## RbIrH2Cl8 (P-1)
r2SCAN+rVV10 results
abs(CQ) for Ir: 444 MHz
highest Ir NQR frequency: 224 MHz

## Y-Zr-Co compound Y2ZrCo9 (R-3m)
r2SCAN + spin-orbit coupling results
orbital moment of Y for c-axis magnetisation: -0.016 μ_B
orbital moment of Zr for c-axis magnetisation: -0.033 μ_B
orbital magnetic moment of yttrium with spins along the a axis: -0.014 μ_B
orbital magnetic moment of zirconium with spins along the a axis: -0.032 μ_B

## EuHgSnS4 (Ama2)
r2SCAN+U results
Curie–Weiss temperature: -3.1 K

## Ta-Nb-Rh-Ir compound TaNbRhIr (I-4m2), 193Ir Mössbauer spectrum
r2SCAN meta-GGA results
Ir quadrupole splitting: 0.13 mm/s
electric field gradient Vzz at Ir: 0.86 ×10²¹ V/m²
iridium electric field gradient (EFG) asymmetry parameter: 0.00

## thallium gold sulfide (TlAuS) (Pmma), 197Au Mössbauer spectrum
r2SCAN+rVV10 results
Au quadrupole splitting: -5.53 mm/s
electric field gradient Vzz at Au: -52.1 ×10²¹ V/m²
gold electric field gradient (EFG) asymmetry parameter: 0.05

## Sr5Te4S (I4/mmm)
HSE06 + spin-orbit coupling results
intrinsic Seebeck coefficient at 900 K: -436 μV K⁻¹

## gittinsite (CaZrSi2O7), Ca_Zr, under the most favorable growth conditions for the defect
r2SCAN with HSE06 band edges results
formation energy with the Fermi level at midgap: 0.86 eV

## bixbyite In2O3 (Ia-3), interstitial In, in the growth that favours it most
r2SCAN with HSE06 band edges results
remark: further charges may be stable
formation energy with the Fermi level at midgap: -0.27 eV

## VCr4Ir5 (P4/mmm)
r2SCAN + spin-orbit coupling results
orbital moment of V for c-axis magnetisation: -0.021 μ_B

## Y(SeO3)F (P21/m), O_F, under the most favorable growth conditions for the defect
r2SCAN with HSE06 band edges results
formation energy with the Fermi level at midgap: 0.78 eV

## CrNi5 (Amm2)
r2SCAN meta-GGA results
average volume per atom: 10.9 A^3/atom

## CePd2Ge2 (I4/mmm)
r2SCAN meta-GGA results
50 K vibrational entropy: 30.0 J/(mol K)
100 K vibrational entropy: 81.5 J/(mol K)
200 K vibrational entropy: 155.0 J/(mol K)
298 K vibrational entropy: 202.0 J/(mol K)
600 K vibrational entropy: 287.5 J/(mol K)
1000 K vibrational entropy: 351.0 J/(mol K)

## Ba3HfF10 (Cmcm), Nb on Hf's site, in the growth that favours it most
r2SCAN with HSE06 band edges results
defect formation energy at the valence band maximum (q = +1): -5.26 eV
defect formation energy at the valence band maximum (q = 0): -0.06 eV
defect formation energy at the valence band maximum (q = -1): 7.44 eV

## Sr-Ca compound SrCa5 (Cm)
r2SCAN meta-GGA results
Sr 4d contribution to N(EF) in states per eV per Sr atom: 0.35
Ca 3d contribution to N(EF) in states per eV per Ca atom: 0.22

## nickel scandium oxide (Ni2Sc2O7) (Fd-3m), Hf_Sc, host decomposition products as atomic reservoirs
r2SCAN with HSE06 band edges results
remark: further charges may be stable
defect formation energy at the valence band maximum (q = +1): -1.29 eV
defect formation energy at the valence band maximum (q = 0): 0.68 eV

## Ge2AsS2 (C2/m), holes
r2SCAN + spin-orbit coupling results
remark: The undoped crystal's own electrons and holes change the coefficient by 10 μV/K or more up to 10²¹ per cm³ at 300 K, up to 10²¹ at 600 K and up to 10²¹ at 900 K, and the second set's often at heavier doping and lower temperature too. Those values hang on the overlap, and on giving electrons and holes the same relaxation time. r2SCAN can close a real gap. HSE06 gives these bands no gap
Seebeck coefficient α for a doping density of 1e+19/cm³ at room temperature: 5 μV K⁻¹